Calculated properties

trigonal FeNb$_{2}$ (space group #164) / r2SCAN (remark: doubtful: a missing or small moment may come from starting with too little spin, or none) / ρ$_{calc}$: 8.758 g/cm^3 / average nearest-neighbor distance ⟨d$_{NN}$⟩: 2.647 Å / cell parameter a: 4.418 Å / c-axis length: 5.421 Å / mean distance d$_{avg}$ of the 8 nearest atoms from the Fe site: 2.701 Å
monoclinic Ag$_{2}$S$_{3}$Sb$_{2}$Se$_{3}$ (space group #8) / r2SCAN / ρ$_{calc}$: 5.551 g/cm^3 / average nearest-neighbor distance ⟨d$_{NN}$⟩: 2.473 Å / cell parameter a: 13.98 Å / cell length b: 3.956 Å / c-axis length: 8.569 Å / conventional-cell β: 90.06 degrees
Zr2Nb (space group I4/mmm) / r2SCAN / ρ$_{calc}$: 7.170 g/cm^3 / average nearest-neighbor distance ⟨d$_{NN}$⟩: 2.950 Å / cell parameter a: 3.489 Å / c-axis length: 10.48 Å / mean distance d$_{avg}$ of the 8 nearest atoms from the Zr site: 3.065 Å
hexagonal Si$_{3}$Sn (space group #187) / r2SCAN / ρ$_{calc}$: 3.588 g/cm^3 / average nearest-neighbor distance ⟨d$_{NN}$⟩: 2.422 Å / cell parameter a: 4.027 Å / c-axis length: 13.38 Å / mean distance d$_{avg}$ of the 4 nearest atoms from the Sn site: 2.549 Å
cubic Br$_{3}$ClRb$_{4}$ (space group #221), -2.4% uniaxial strain along [110] / HSE06 / ρ$_{calc}$: 3.141 g/cm^3 / average nearest-neighbor distance ⟨d$_{NN}$⟩: 3.436 Å / shortest Cl nearest-neighbour distance: 3.436 Å / longest Cl–neighbour distance in the first coordination sphere: 3.456 Å / avg. transverse strain ε$_{T}$: 0.761 %
monoclinic Hg$_{2}$Mg$_{4}$S$_{3}$Se$_{2}$Te (space group #5) / PBEsol / ρ$_{calc}$: 4.654 g/cm^3 / average nearest-neighbor distance ⟨d$_{NN}$⟩: 2.520 Å / cell parameter a: 5.990 Å / cell length b: 17.53 Å / c-axis length: 5.983 Å / conventional-cell β: 90.01 degrees
Cs2TlCl3 (space group Immm) / r2SCAN / ρ$_{calc}$: 4.043 g/cm^3 / average nearest-neighbor distance ⟨d$_{NN}$⟩: 3.337 Å / cell parameter a: 4.798 Å / cell length b: 6.832 Å / c-axis length: 14.45 Å / mean distance d$_{avg}$ of the 6 nearest atoms from the Cs site: 3.457 Å
BaPb3O4 (space group I4mm), +1.5% uniaxial strain along [100] / r2SCAN / ρ$_{calc}$: 8.031 g/cm^3 / average nearest-neighbor distance ⟨d$_{NN}$⟩: 2.347 Å / shortest Ba nearest-neighbour distance: 2.561 Å / longest Ba–neighbour distance in the first coordination sphere: 2.561 Å / avg. transverse strain ε$_{T}$: -0.996 %
tetragonal CuPdPt$_{2}$ (space group #123) / r2SCAN / ρ$_{calc}$: 16.25 g/cm^3 / average nearest-neighbor distance ⟨d$_{NN}$⟩: 2.725 Å / average nearest-neighbor distance around Pd (CN = 12): 2.725 Å / average nearest-neighbor distance around Pt (CN = 12): 2.725 Å
tetragonal BrClNa$_{2}$ (space group #129), 2 + 2 superlattice / r2SCAN / ρ$_{calc}$: 2.791 g/cm^3 / average nearest-neighbor distance ⟨d$_{NN}$⟩: 2.802 Å / cell parameter a: 4.087 Å / c-axis length: 11.49 Å / average nearest-neighbor distance around Br (CN = 6): 2.915 Å / average nearest-neighbor distance around Cl (CN = 6): 2.855 Å
orthorhombic Ag$_{3}$Cu$_{2}$PdSn$_{2}$ (space group #38) / PBEsol / ρ$_{calc}$: 10.09 g/cm^3 / average nearest-neighbor distance ⟨d$_{NN}$⟩: 2.752 Å / cell parameter a: 4.593 Å / cell length b: 5.737 Å / c-axis length: 9.927 Å / mean distance d$_{avg}$ of the 12 nearest atoms from the Pd site: 2.853 Å
trigonal Al$_{2}$AsIn$_{4}$P$_{5}$ (space group #156) / r2SCAN / ρ$_{calc}$: 4.224 g/cm^3 / average nearest-neighbor distance ⟨d$_{NN}$⟩: 2.468 Å / cell parameter a: 4.094 Å / c-axis length: 20.12 Å / mean distance d$_{avg}$ of the 4 nearest atoms from the P site: 2.497 Å
monoclinic Na$_{2}$S$_{2}$ScSe$_{2}$Y (space group #10) / r2SCAN / ρ$_{calc}$: 3.644 g/cm^3 / average nearest-neighbor distance ⟨d$_{NN}$⟩: 2.742 Å / cell parameter a: 6.850 Å / cell length b: 3.954 Å / c-axis length: 7.157 Å / conventional-cell β: 109.1 degrees
cubic LaPdRuY (space group #216) / r2SCAN / ρ$_{calc}$: 8.239 g/cm^3 / average nearest-neighbor distance ⟨d$_{NN}$⟩: 3.054 Å / cell parameter a: 7.053 Å / mean distance d$_{avg}$ of the 8 nearest atoms from the Ru site: 3.054 Å
Sr3CaAg6In2 (space group Pm) / r2SCAN / ρ$_{calc}$: 6.274 g/cm^3 / average nearest-neighbor distance ⟨d$_{NN}$⟩: 2.969 Å / cell parameter a: 7.835 Å / cell length b: 4.837 Å / c-axis length: 8.247 Å / conventional-cell β: 92.43 degrees
B2PBi (space group R3m) / r2SCAN / ρ$_{calc}$: 6.840 g/cm^3 / average nearest-neighbor distance ⟨d$_{NN}$⟩: 2.052 Å / cell parameter a: 3.543 Å / c-axis length: 17.53 Å / mean distance d$_{avg}$ of the 4 nearest atoms from the Bi site: 2.288 Å
rhombohedral CrF$_{6}$Sb (space group #148) / r2SCAN / ρ$_{calc}$: 4.141 g/cm^3 / average nearest-neighbor distance ⟨d$_{NN}$⟩: 1.950 Å / c-axis length: 14.39 Å / mean distance d$_{avg}$ of the 6 nearest atoms from the Sb site: 2.202 Å
trigonal HgMg$_{3}$SeTe$_{3}$ (space group #156) / r2SCAN / ρ$_{calc}$: 4.729 g/cm^3 / average nearest-neighbor distance ⟨d$_{NN}$⟩: 2.722 Å / cell parameter a: 4.514 Å / c-axis length: 14.63 Å / mean distance d$_{avg}$ of the 4 nearest atoms from the Mg site: 2.741 Å
TiTaMo2O6 (space group R3) / r2SCAN / ρ$_{calc}$: 7.946 g/cm^3 / average nearest-neighbor distance ⟨d$_{NN}$⟩: 2.047 Å / cell parameter a: 4.840 Å / c-axis length: 15.97 Å / mean distance d$_{avg}$ of the 6 nearest atoms from the Ta site: 2.102 Å
tetragonal N$_{2}$PbSr (space group #122) / r2SCAN / ρ$_{calc}$: 7.266 g/cm^3 / average nearest-neighbor distance ⟨d$_{NN}$⟩: 2.290 Å / cell parameter a: 6.103 Å / c-axis length: 7.923 Å / mean distance d$_{avg}$ of the 4 nearest atoms from the Pb site: 2.195 Å
trigonal CMo$_{3}$N$_{3}$Ta (space group #156) / PBEsol / ρ$_{calc}$: 8.943 g/cm^3 / average nearest-neighbor distance ⟨d$_{NN}$⟩: 1.951 Å / cell parameter a: 3.065 Å / c-axis length: 11.93 Å / mean distance d$_{avg}$ of the 4 nearest atoms from the Mo site: 2.018 Å
rhombohedral AlBiO$_{3}$ (space group #148) / r²SCAN+D3(BJ) / ρ$_{calc}$: 6.689 g/cm^3 / average nearest-neighbor distance ⟨d$_{NN}$⟩: 1.930 Å / cell parameter a: 4.973 Å / c-axis length: 19.75 Å / mean distance d$_{avg}$ of the 6 nearest atoms from the Al site: 1.894 Å [lab value: AlBiO3 (perovskite, R3c): density 8.201 g/cm³ (from unit-cell volume)]
tetragonal CdGaZn$_{2}$ (space group #123) / r2SCAN / ρ$_{calc}$: 7.327 g/cm^3 / average nearest-neighbor distance ⟨d$_{NN}$⟩: 2.557 Å / cell parameter a: 3.698 Å / c-axis length: 5.185 Å / mean distance d$_{avg}$ of the 10 nearest atoms from the Cd site: 2.866 Å
monoclinic Rb2KTlBr4 (rubidium potassium thallium bromide) (space group P2/m) / HSE06 / ρ$_{calc}$: 3.801 g/cm^3 / average nearest-neighbor distance ⟨d$_{NN}$⟩: 3.395 Å / cell parameter a: 8.376 Å / cell length b: 4.840 Å / c-axis length: 8.387 Å / conventional-cell β: 109.4 degrees